Calculated properties

| formula | space group | case | theory | remark | result |
|---|---|---|---|---|---|
| the reaction Ru(acac)2(CO)2* → Ru(CH3C(O)CHC(CH2)O)(acac)(CO)2* + H* on Ru(0001) precovered with 7.5 O per nm² | - | 1.59 nm² cell, acac: acetylacetonate | harmonic transition-state theory on optB88-vdW//rev-vdW-DF2 | the same calculation in rev-vdW-DF2 missed its lab check on clean surfaces' barriers; any barrier to entering the layer is left out; may be too fast, as any rise to the separated fragments isn't counted | log10 of the reactive sticking coefficient at 300 °C, neglecting site blocking by the layer 0.0 |
| amorphous oxide of Ga and Zn in the atomic ratio 5:1 | - | Zn atom (bonded to 4 O; 3.26 Å from the defect) at an O vacancy (charge 0; the missing O was bonded to 3 Ga; nearest metals Ga at 1.5 Å, Ga at 1.5 Å, Ga at 2.0 Å, Ga at 3.2 Å and Zn at 3.3 Å) | r²SCAN | such values missed their lab check; a learned potential made the glass | QCC C_Q for Zn-67 -16.5 MHz; EFG tensor asymmetry 0.20 |
| clean Ir(111) | - | O atom (in O3Ru; bonded to Ru) of the adsorbed product of the step RuO4 → RuO3* + O*, adsorbate coverage of 0.98 per nm² | r2SCAN on r2SCAN+rVV10 geometries | the product may have lower forms | ground-state QTAIM charge of O -0.60 e; final-state partial charge on O from Bader analysis, including the charge of the core hole -0.50 e; Bader electrons gained by the adsorbate upon core-hole creation (overestimates the charge transfer) 0.93 |
| clean C54-TiSi2(001) slab | - | surface Ti atom (bonded to 8 Si, and to F of the adsorbate; 0.2 Å above the adsorbate-free surface's top heavy atom; one of 2 alike) beside reacted SF4 (split into S (on Si and Ti), 3 × F (on Ti) and F (on Si and Ti)), adsorbate coverage of 0.64 per nm² | r2SCAN on r2SCAN+rVV10 geometries | the thin slab distorts; the surface is metastable, as it has a lower form; other products may be lower | ground-state QTAIM charge of Ti 1.50 e; final-state partial charge on Ti from Bader analysis, including the charge of the core hole 1.10 e |
| Co atom inserted into amorphous La2Hf2O7 | - | charge +2, Fermi level at the gap centre, ⟨lowest-energy site⟩ averaged over the simulation cells | DD-PBE0 on r2SCAN geometries | not checked against measurements; a learned potential made the glass; the glass settled further in some cells | solution energy relative to a free Co atom -3.75 eV |
| clean Cu(111) | - | C atom (bonded to 3 H and C; one of 6 alike) of intact adsorbed W(NtBu)2(NMe2)2, adsorbate coverage of 0.67 per nm² | r2SCAN+rVV10 | - | C-H bond distance 1.09 Å; C-C bond distance 1.53 Å; vertical offset Δz from the highest non-H atom of the pre-adsorption surface 4.9 Å |
| IrAl | Pm-3m | randomly located nitrogen interstitial defects (N_i), c = 2.8/100 per lattice site, initialized at the position found in a DFT site search | LDA on PBEsol geometries | the interstitials may not be on their most stable site; many interstitials left their starting site | change in energy per interstitial if begun instead on the site that a learned potential chose 0.03 eV |
| amorphous oxide of In and Ga in the atomic ratio 1:2 | - | Ga atom (bonded to 5 O at 1.84 to 2.02 Å), no defects, quench #5 | r2SCAN with semicore states | such values missed their lab check; a learned potential made the glass | C_Q(⁷¹Ga) -9.9 MHz |
| SiH4* → SiH3* + H* on I-precovered, Si-terminated tetragonal MoSi2(112) (6.5 I/nm²) | - | simulation cell of 1.24 nm² in the surface plane | optB88-vdW//rev-vdW-DF2 | not checked against measurements; the surface itself rearranges; the layer rearranges into a lower form than its reference; the layer has a lower arrangement that the search missed | reaction energy with each species adsorbed separately 0.57 eV |
| monoclinic ZrO2 | P21/c | Al on Zr's site next to C on O's site, charge +2, spin 1/2, on the O site with 3 Zr at a mean 2.09 Å, about C1 symmetry, nucleus: Zr with 7 O at 2.03 to 2.36 Å, 3.41 Å from the atom with the most spin | HSE06 | the isotropic part is numerically unsure by about 3 MHz; the isotropic part lacks core polarization | ⁹¹Zr isotropic hyperfine coupling constant -6.49 MHz |
| H_i in a-In-Nb-O (In:Nb = 5:1) | - | mean across sites | HISS + transition-state theory with r2SCAN prefactors | a learned potential made the glass; not checked against measurements | common logarithm of the proton jump frequency in s⁻¹ from one O to another over the lowest barrier, charge state +1, at 100 °C 4.3; common logarithm of the proton jump frequency in s⁻¹ from one O to another over the lowest barrier, charge state +1, at 250 °C 6.8; common logarithm of the proton jump frequency in s⁻¹ from one O to another over the lowest barrier, charge state +1, at 400 °C 8.1 |
| zinc-blende boron nitride | - | Mg on the B site (MgB), charge 0, spin 1/2, about C3v symmetry, nucleus: N with 4 B at 1.56 to 1.57 Å, 2.34 Å from the atom with the most spin, mean of 3 alike | HSE06 | - | ¹⁴N isotropic hyperfine coupling constant 5.44 MHz; dipolar hyperfine coupling T of ¹⁴N (A∥ = A_iso + 2T) 4.43 MHz; quadrupolar coupling constant CQ for nitrogen-14 0.54 MHz; asymmetry parameter of the electric-field-gradient (EFG) tensor 0.10; net spin within the atom's Voronoi cell 0.068 electrons; integrated s spin density inside the atomic PAW sphere 0.003 electrons |
| zinc sulfide | F-43m | O_S at the Zn core of the 30° Shockley partial dislocation, Burgers vector 1/6⟨112⟩, line along ⟨110⟩, glide plane (111), core structure: glide set, unreconstructed, one defect per 15.2 Å of line | r²SCAN | this method missed its lab check in Si | dislocation binding energy of the defect with charge 0, positive if attractive 0.32 eV |
| reaction C2H2* → 2 CH* on Si-terminated ZrSi2(021) (axes c < a < b) | - | - | RPBE//rev-vdW-DF2 | not checked against measurements | reaction energy with each species adsorbed separately -0.53 eV |
| Ce_Zn-doped MgZnO2 (Pmc21) at 12.5% site fraction, 2.6×10²¹ Ce/cm³ | - | ordered alloy, neutral dopants in a periodic supercell, undoped r2SCAN lattice parameters, without SOC | r²SCAN | not checked against measurements; dopant states pin the Fermi level, so the carrier count is an estimate | mean energy of the minority-spin Ce f level in the conduction band (above the valence band edge) 5.99 eV; bottom of the minority-spin Ce f level in the conduction band (above the valence band edge) 4.87 eV; top of the minority-spin Ce f level in the conduction band (above the valence band edge) 8.62 eV; filling of the minority-spin Ce f level in the conduction band 0.0 %; share on Ce of the minority-spin Ce f level in the conduction band 77 % |
| Sb-doped 2H-WS2 (P63/mmc, 6.25% of S sites substituted, 2.3×10²¹ cm⁻³) | - | layered crystal in bulk form, neutral dopant superlattice, r2SCAN+rVV10 cell parameters of the undoped host, SOC excluded | r2SCAN on r2SCAN+rVV10 geometries | not checked against measurements; its carriers are neither clearly free nor bound | spin-down (minority) shift on doping of the lowest branch of the split conduction band edge -0.016 eV; minority-spin spectral weight of the lowest CBM sublevel 55 %; doping-induced shift of the second-lowest level of the split conduction band edge (minority spin) 0.032 eV; spectral weight of the second-lowest minority-spin level derived from the conduction-band edge 19 %; energy shift with doping of the third-lowest level split from the conduction band edge (minority spin) 0.127 eV; share of spectral weight in the third-lowest sublevel of the split CBM, minority spin 18 % |
| amorphous oxide of Ga and Zn in the atomic ratio 2:1 | - | O atom (bonded to 2 Ga; 2.93 Å from the defect) at an O vacancy (charge 0; the missing O was bonded to 3 Ga; nearest metals Ga at 1.4 Å, Ga at 1.6 Å, Ga at 2.0 Å, Zn at 3.4 Å and Ga at 3.5 Å) | r²SCAN | such values missed their lab check; a learned potential made the glass | ¹⁷O C_Q -6.11 MHz; EFG tensor asymmetry 0.42 |
| fluorinated wurtzite ZnO(0001), with 5.6 bridging F per nm² | - | band of the symmetric Zn-F stretch of F bonded to three Zn (6 modes per cell), lateral cell size 1.1 nm² | r2SCAN+rVV10 | not checked against measurements; the slab has an unscreened polarization field; less sure, as it couples to atoms that were held | infrared band strength per cell for out-of-plane polarisation 98 km/mol |
| Al7BN8 | Cm | Ce on the Al site (CeAl), chemically ordered alloy, 4b site, 4 N neighbors, mean bond length 1.90 Å | r2SCAN with HSE06 band edges | not checked against measurements | maximum stable charge state, q_max 2 e |
| Ge at an interstitial site near the interface between HfO2/SiO2 and strained Si0.75Ge0.25(001) (in-plane lattice parameter of Si) | - | 7.0 Å into the Si0.75Ge0.25 from interface 4, the lower (001) face of Si0.75Ge0.25 against SiO2, bonded to 2 Ge + 4 Si at charge +2, bonded to 3 Si at charge -2 | HISS | one site in one model; the same calculation in HSE06 missed its lab check | effective U for charge state +1 -0.43 eV; effective U for charge state 0 0.95 eV |
| bare β-Si3N4 (0001) surface | - | surface Si atom (bonded to 3 N, and to C of the adsorbate; 0.2 Å below the adsorbate-free surface's top heavy atom) beside intact adsorbed Ru(EtCp)2, adsorbate coverage of 0.67 per nm² | PBEsol ΔSCF on r2SCAN+rVV10 geometries | its lab check passed, but had no case like this; the surface is metastable, as it has a lower form; partly dissociated, with a bond stretched by over 18% | Si 2p3/2 core-level binding energy (CLBE, from the surface's pre-adsorption vacuum level, aligned to one measured peak) 106.03 eV; silicon 2p3/2 core-electron binding energy shift (ΔCEBE) from the same level in the substrate -0.70 eV |
| MgZnSe2 | P-4m2 | Br on the Se site (BrSe), ordered alloy, under the most favorable growth conditions for the defect, Δμ_Br = -1.92 eV and Δμ_Se = -1.66 eV relative to the elemental phases | r2SCAN+rVV10 with HSE06 band edges + a hydrogenic model with r2SCAN's band mass | not checked against measurements | ΔEf(q = 0) with the Fermi energy at the VBM 1.74 eV |
| Nb_5 on the (101) surface of α-cristobalite SiO2 bearing 4.9 F atoms per nm² | - | minimum-energy configuration found, non-reacted with the surface | rev-vdW-DF2 | the same calculation in r2SCAN+rVV10 missed its lab check; rests on an intact structure that is metastable against reacting with the surface | energy released per atom when isolated adatoms aggregate into the cluster (positive if exothermic) 4.10 eV; energy required to detach a single atom from the cluster onto the bare surface as an isolated adatom 5.39 eV; energy per atom relative to the bulk metal 2.79 eV; fragmentation energy, N → 3 + 2 atoms, both fragments adsorbed 5.28 eV |
| tetragonal (P42/nmc) ZrO2:Sc,H with Sc at a cation-site fraction of 6.25% and H at an anion-site fraction of 3.12% | - | 0 GPa, Zr30Sc2O62H2 quasirandom supercell, single configuration | PBEsol | the same calculation in r2SCAN+rVV10 missed its lab check | ΔE vs. Pca2_1 22.1 meV per formula unit |